Within DFT (r2SCAN), BP(001) with a Pd overlayer is found to have an areal energy density of the interface of -0.35 J/m².
4H-SiC(000-1) with a ZrGa2 overlayer was studied in DFT (r2SCAN), where its areal energy density of the interface equals 2.05 J/m².
InAlP2(001) with a Ti2Ga overlayer was studied in DFT (r2SCAN), where its areal energy density of the interface equals -0.03 J/m².
Within DFT (r2SCAN), ZnO(000-1) with a Ru2B3 overlayer is found to have an areal energy density of the interface of 1.54 J/m².
AlN(000-1) with a Cu overlayer was studied in DFT (r2SCAN), where its areal energy density of the interface equals 2.18 J/m².
AlN(000-1) with a PtTe2 overlayer was studied in DFT (r2SCAN), where its areal energy density of the interface equals 1.95 J/m².
α-Ga2O3(11-20) with a ScSi overlayer was studied in DFT (r2SCAN), where its areal energy density of the interface equals -4.86 J/m².
Within DFT (r2SCAN), ZnO(0001) with a Pt2Sn3 overlayer is found to have an areal energy density of the interface of 1.14 J/m².
6H-SiC(000-1) with a Mg2Er overlayer was studied in DFT (r2SCAN), where its areal energy density of the interface equals 1.01 J/m².
AlP(001) with a ZrMo2 overlayer was studied in DFT (r2SCAN), where its areal energy density of the interface equals 0.31 J/m².
ZnO(10-10) with an Er overlayer was studied in DFT (r2SCAN), where its areal energy density of the interface equals -9.55 J/m².
Within DFT (r2SCAN), AlSb(001) with a Gd overlayer is found to have an areal energy density of the interface of -1.98 J/m².
Within DFT (r2SCAN), AlGaN2(0001) with an YGa overlayer is found to have an areal energy density of the interface of 0.50 J/m².
Si(111) with a CuZn overlayer was studied in DFT (r2SCAN), where its areal energy density of the interface equals 0.94 J/m².
Within DFT (r2SCAN), α-Ga2O3(11-20) with a TiIr overlayer is found to have an areal energy density of the interface of -3.30 J/m².
Within DFT (r2SCAN), InAs(001) with a Zr2Ag overlayer is found to have an areal energy density of the interface of -0.81 J/m².
Within DFT (r2SCAN), GaN(000-1) with a VNi2Ga overlayer is found to have an areal energy density of the interface of 1.64 J/m².
Within DFT (r2SCAN), InAlAs2(110) with a Cr overlayer is found to have an areal energy density of the interface of 1.49 J/m².
Within DFT (r2SCAN), O-terminated diamond(111) with a Hf4CuSi4 overlayer is found to have an areal energy density of the interface of -5.59 J/m².
Within DFT (r2SCAN), AlGaN2(0001) with a PdBi2 overlayer is found to have an areal energy density of the interface of 1.64 J/m².
Within DFT (r2SCAN), InP(110) with a ScNiGa2 overlayer is found to have an areal energy density of the interface of 0.35 J/m².
Within DFT (r2SCAN), InP(110) with a PdPb2 overlayer is found to have an areal energy density of the interface of 0.65 J/m².
4H-SiC(000-1) with a Lu5Si3 overlayer was studied in DFT (r2SCAN), where its areal energy density of the interface equals 1.77 J/m².
β-Ga2O3(100) with a Pd3Pb overlayer was studied in DFT (r2SCAN), where its areal energy density of the interface equals 1.38 J/m².
Within DFT (r2SCAN), In2AsP(001) with a NbSi2 overlayer is found to have an areal energy density of the interface of 1.23 J/m².
Within DFT (r2SCAN), ErH2 on diamond(001) is found to have an areal energy density of the interface of 2.60 J/m².
Within DFT (r2SCAN), LaB6 on AlN(10-10) is found to have an areal energy density of the interface of 2.38 J/m².
TaRu on GaN(0001) was studied in DFT (r2SCAN), where its areal energy density of the interface equals 1.07 J/m².
Cd2SeTe(001) with a Ni3Sn4 overlayer was studied in DFT (r2SCAN), where its areal energy density of the interface equals 0.76 J/m².
Within DFT (r2SCAN), ZnO(10-10) with a Mo3Si overlayer is found to have an areal energy density of the interface of 1.72 J/m².
Within DFT (r2SCAN), 3C-SiC(001) with a Ti3Cu4 overlayer is found to have an areal energy density of the interface of 0.41 J/m².
Within DFT (r2SCAN), c-BN(001) with a ZrW2 overlayer is found to have an areal energy density of the interface of 3.28 J/m².